Simulation summary

HfGeSiS6 (P2, #3)
functional: DFT-r2SCAN
remark: doubtful: it includes the strain energy of another functional's geometry
ΔEf: -0.64 eV per atom

rock-salt lithium bromide (Fm-3m, #225)
functional: DFT-r2SCAN
melting temperature Tm: 693.0 K
experiment: melting point = 823 K

alpha-germanium telluride (R3m, #160), -0.8% biaxial strain in the (0001) plane
functional: HSE06@PBE
calculated minimum direct energy gap: 0.753 eV

Nb4TaN5 (Amm2, #38), +1.6% biaxial strain in the (010) plane
functional: MACE-MPA-0 (machine-learned potential)
strain energy per atom: 12.72 meV per atom
avg. in-plane stress (+ = tension): 11.38 GPa